Simulation summary

Calculations on PbCdSe2 (No. 123) with optB88-vdW yield a N(E) within ~0.4 eV of E_F of 0.164 states/eV per atom, a G_VRH of 25.10 GPa, an aggregate Young's modulus Y (VRH) of 64.47 GPa, an E_mix (ref. PbSe and CdSe, both Fm-3m) of 60.20 meV atom⁻¹, a VRH Poisson's ratio of 0.284 and a longitudinal sound velocity v_l (polycrystalline) of 3.407 km s⁻¹.
Calculations on a thin (11-20)-oriented layer of HgCdS2 (thickness of about 8 Å, with substitution of the outermost S by Te) with GGA-PBE yield a conduction band minimum below the vacuum level of 3.7 eV.